Calculated properties

With r2SCAN+rVV10, we obtain for a single S adatom on bare NiSi(010), in the setting Pnma, whose b is the shortest axis (remark: this method missed its lab check on barriers; probably depends on the cell's size; the thin slab distorts; the surface is metastable, as it has a lower form) a surface migration energy by the hopping mechanism, easiest direction of 0.783 eV and a hopping diffusion barrier along the second easiest direction of 1.554 eV.
With spin-polarized r2SCAN+rVV10 on geometries relaxed without spin, we obtain for a short-circuited Cr(001)/BaTiO<sub>3</sub>(001)/Cr(001) capacitor with a tetragonal P4mm film (16 cation planes thick, ending in TiO2 below and BaO above, bcc Cr strained to fit the film, abrupt single-domain model, polarized away from the top interface) (remark: the same calculation in HSE06 missed its lab check; carriers spilled into the film in r2SCAN+rVV10, so barriers and fields reflect a pinned band edge, not the interface; electrons in the film probably pin an interface's barrier) a Φ<sub>n</sub> (P pointing away from the interface) of -0.43 eV, an n-type Schottky barrier with polarisation pointing towards the interface of 0.02 eV, a Φ<sub>p</sub> (P pointing away from the interface) of 2.67 eV and a p-type SBH (polarization into the interface) of 2.22 eV.
Calculations on polar orthorhombic (Pca21) Hf<sub>0.5</sub>Zr<sub>0.5</sub>O<sub>2</sub> with Sc on 12.5% of the cation sites and compensating vacancies on 3.12% of the O sites (clamped to the polar phase's (001) plane at -2% biaxial strain, in its own lowest orientation, one quasi-random Hf14Zr14Sc4O62 cell) with r²SCAN (remark: not checked against measurements) yield a computed bandgap energy (counting any defect levels) of 4.11 eV.
Calculations on the reactant complex of the gas-phase abstraction Rh(acac)(cod) + CH3 → Rh(cyclo[CH2CH2CHCHCH2CHCHCH])(acac) + CH4 (doublet; acac: acetylacetonate, cod: 1,5-cyclooctadiene) with ωB97X-D3(BJ) yield a C–H distance (bond broken in the reaction) of 1.10 Å, a C-H MBO (bond broken on reaction) of 0.93, a carbon–hydrogen distance for the bond that the reaction forms of 2.87 Å and a Mayer bond order of the C–H bond formed in the reaction of 0.00.
With HSE, we obtain for Ni incorporated on the Zn sublattice in zinc-blende ZnS (with the pure elements as reservoirs) (remark: a hybrid suits this metal reservoir poorly; not checked against measurements) a formation energy ΔE<sub>f</sub> with the Fermi level at the center of the bandgap of 0.77 eV, a favored charge state for the Fermi level at the gap center of 0.00 e, a charge-state 0 formation energy (E<sub>F</sub> at the VB maximum) of 0.77 eV and a charge-state -1 formation energy (E<sub>F</sub> at the VB maximum) of 3.06 eV.
With HSE06 ΔSCF, we obtain for an O atom (bonded to 3 Al at 1.83 to 2.06 Å and 1 Sn at 2.18 Å; bonded to the added Sn; 2.0 Å into the amorphous Al2O3 from the interface) at Sn on Ga's site with added H (charge +2; 0.6 Å into the amorphous InGa3Zn2O8 from the interface) in a stack of bilayer of a-Al<sub>2</sub>O<sub>3</sub> on top of a-InGa<sub>3</sub>Zn<sub>2</sub>O<sub>8</sub> (remark: atoms' shifts narrowly missed their lab check; one small model of the interface; includes a wider rearrangement of the stack; an unsure alignment) an E<sub>B</sub>(O 1s, with defect) − E<sub>B</sub>(O 1s, same atom without defect) of 0.71 eV.
Calculations on an O atom (bonded to 2 In and 1 Ga; 3.61 Å from the defect) at interstitial H (charge +1; as a hydroxyl; nearest metals In at 2.5 Å, In at 2.6 Å, Ga at 2.9 Å, In at 3.2 Å and In at 3.5 Å) in low-density a-InGaZnO<sub>4</sub> (ρ = 5.53 g/cm³) with r²SCAN (remark: not checked against measurements; a learned potential made the glass; without the cell's charged background, about 0.2 eV higher per unit of positive charge; with the core hole its sign may differ) yield an initial-state chemical shift of the O 1s binding energy from its mean in the defect-free film of 0.21 eV and an O 1s BE shift (initial state only, same atom, defective minus pristine) of 0.02 eV.
With r2SCAN+rVV10, we obtain for a Cl atom (in AlCl2; bonded to Al) of reacted AlCl3 (split into AlCl2 (on O and Zn) and Cl (on Zn)) on hydroxylated wurtzite ZnO(0001) with a bridging OH density of 5.6 × 10¹⁴ cm⁻² (coverage 0.92 per nm²) (remark: the slab has an unscreened polarization field; other products may be lower) a chlorine–aluminum bond length of 2.10 Å and a height h above the top non-H atom of the adsorbate-free slab of 3.5 Å.